SCAN run on Pt in Fm-3m, +3% uniaxial strain along [001], other dimensions held finished: resistivity times mean free path, ρλ (in the basal plane) = 3.588 10⁻¹⁶ Ω m², resistivity times mean free path, ρλ (along c) = 3.684 10⁻¹⁶ Ω m², energy relative to the unstrained cell = 13.40 meV/atom, uniaxial stress, positive in tension = 9.660 GPa
AM05 run on hexagonal SrCuSi in P-6m2, no. 187 finished: resistivity times mean free path, ρλ (in the basal plane) = 10.26 10⁻¹⁶ Ω m², resistivity times mean free path, ρλ (along c) = 55.87 10⁻¹⁶ Ω m²